Simulation summary

F on O's site in amorphous InGaZnO4 of low density (5.24 g/cm³), at an O site originally bonded to Ga at 1.86 Å, Ga at 1.88 Å, Zn at 2.04 Å / DD-PBE0 (remark: a learned potential made the glass; not checked against measurements; one site in one model) / (1+/1-) charge transition level below the CBM: -0.17 eV